DFT results

Mo$_{5}$Ir$_{4}$Rh (P4/mmm, No. 123) | BEEF-vdW | electronic DOS in a window of about ±0.2 eV centered on the Fermi energy 0.567 states/eV per atom